Computed values

compound; space group; method; states at the Fermi level [per eV per atom]
GaCuPt4; C2/m, #12; r²SCAN; 0.44
Pd4FeW; P4/mmm, #123; r²SCAN; 0.59